compound & space group & case & method & remark & result & experiment \\
\hline
ThP$_{2}$O$_{7}$ (thorium diphosphate) & P$\bar{1}$, #2 & - & r2SCAN & - & formation energy from the elements -3.0 eV atom⁻¹ & - \\
Ti5W4Al2B4C5 & P63/mmc & (10-10) surface & r2SCAN & - & γ$_{surf}$ 2.4 J/m^2 & - \\
MgCd2Se3 & Imm2 & (010) surface & RPBE & relaxed again to a volume 8% larger than its try's & hydrogen adsorption energy calculated with the RPBE functional 1.43 eV & - \\
CuMo$_{4}$O$_{12}$ & P$\bar{1}$, #2 & - & r2SCAN+U & - & atomic volume 14 Å³/atom & - \\
Mo$_{3}$Te$_{3}$I & R$\bar{3}$, #148 & - & r2SCAN & - & formation energy from the elements -0.3 eV atom⁻¹ & - \\
(041) Mg$_{2}$In$_{3}$ surface & Cmmm, #65 & - & r2SCAN+rVV10 & - & work function 3.9 eV & - \\
PbSnGe2Se4 & Pm & - & r2SCAN & - & net magnetization 0.0 μ_B/atom & - \\
MgUHf22O24N16 & Pm & - & r2SCANh & - & formation energy from the elements -2.9 eV atom⁻¹ & - \\
Co$_{3}$Ge$_{2}$ & Pnma, #62 & - & r2SCAN & - & modulus of elasticity in shear 80 GPa; E-modulus 207 GPa & - \\
Pr7CoNi28Ru6 & P-6 & - & r2SCAN & - & formation energy from the elements -0.1 eV atom⁻¹ & - \\
CuHgBeAlTe$_{4}$ & I$\bar{4}$, #82 & interstitial H atom (H$_{i}$) & the study of a defect (r2SCAN, against HSE06's band edges) & - & mid-gap defect formation energy in the most favourable chemical-potential limit 1.31 eV & - \\
(510) Cu$_{6}$Sn$_{5}$ surface & C2/c, #15 & - & RPBE & - & work function 4.2 eV & - \\
CaRh$_{3}$Te$_{6}$ & P$\bar{3}$1m, #162 & - & r2SCAN & - & formation energy from the elements -0.7 eV atom⁻¹ & - \\
Cs$_{7}$TlSbTe$_{4}$F$_{23}$ & P1, #1 & - & r2SCAN+rVV10 & - & atomic volume 22 Å³/atom & - \\
TiF$_{2}$ (titanium(II) fluoride) & Pnma, #62 & - & r2SCAN & - & modulus of elasticity in shear 10 GPa; E-modulus 28 GPa & - \\
Ni$_{2}$Pt$_{3}$ & P$\bar{1}$, #2 & - & r2SCAN & - & formation energy from the elements -0.1 eV atom⁻¹ & - \\
BeTe & F-43m & - & HSE06 & - & computed minimum direct band gap 4.49 eV; computed band gap including spin-orbit coupling 2.40 eV & smallest direct gap = 4.1 eV (298 K), band gap = 2.8 eV (indirect) \\
(110) Cs$_{12}$SiTe$_{3}$F$_{10}$ surface & Im$\bar{3}$m, #229 & - & r2SCAN & - & IE (semilocal DFT) 2.34 eV; electron affinity E$_{ea}$ calculated with a semilocal XC functional -0.64 eV & - \\
ZrGeO3 & R-3 & - & r2SCAN & - & K$_{0}$ 33 GPa & - \\
Sr$_{3}$La$_{2}$Co$_{4}$FeO$_{15}$ & R3m, #160 & - & r2SCAN & - & maximum magnetic moment on an individual atom 3.36 μ_B; μ_0M_s 0.51 T; Fermi-level spin polarization magnitude 27 %; energy gain of the FM state over the most stable alternative spin configuration 30 meV per magnetic atom & - \\
FeTi$_{3}$TaO$_{10}$ & Fdd2, #43 & - & r2SCAN+U & - & K$_{0}$ 194 GPa & - \\
CuMgVO$_{4}$ & Cmcm, #63 & - & r2SCAN+U & - & K$_{0}$ 130 GPa & - \\
La7BiO12 & R-3 & (21-34) surface & r2SCAN+rVV10 & a learned potential puts a cut that couldn't be used 0.10 J/m² lower & electron affinity E$_{ea}$ calculated with a semilocal XC functional 0.55 eV; IE (semilocal DFT) 3.64 eV & - \\
Hf$_{32}$Pb$_{16}$O & I$\bar{4}$2m, #121 & no spin & r2SCAN & - & atomic volume 22 Å³/atom & - \\
Cs3CaH5 & Immm & (001) surface & r2SCAN+rVV10 & - & γ$_{surf}$ 0.3 J/m^2 & - \\
VW & Fd-3m & - & r2SCAN & - & atomic volume 15 Å³/atom & - \\
Li3Al3Sb4 & P-42m & - & r2SCAN+rVV10 & - & K$_{0}$ 47 GPa & - \\
Cs$_{4}$PdTe$_{2}$Br$_{2}$ & Cmmm, #65 & interstitial H atom (H$_{i}$) & r2SCAN+rVV10, against HSE06's band edges & - & formation energy of H_i⁺ at the VBM 1.09 eV & - \\
Pd2ZnSi & Fm-3m & (111) surface & r2SCAN & - & γ$_{surf}$ 1.0 J/m^2 & - \\
GeSb$_{2}$Br$_{2}$ & P$\bar{3}$m1, #164 & interstitial H atom (H$_{i}$) & r2SCAN+rVV10, against HSE06's band edges & - & donor ionisation energy (E$_{C}$ − E$_{D}$) 0.97 eV; acceptor ionization energy 0.01 eV; deepest defect level measured from the nearest band edge 0.01 eV; formation energy of H_i⁺ at the VBM 1.08 eV & - \\
(110) cubic perovskite SrTaO$_{3}$ surface & Pm$\bar{3}$m, #221 & - & r2SCAN & - & γ$_{surf}$ 1.3 J/m^2 & - \\
Ca2Fe2O5 & P-3m1 & - & HSE06 & - & maximum magnetic moment on an individual atom 3.72 μ_B; μ_0M_s 0.00 T; energy gain of the FM state over the most stable alternative spin configuration -110 meV per magnetic atom & Ca2Fe2O5 (Pnma): ordered moment = 4.5 μB (for Fe, 4.2 K) \\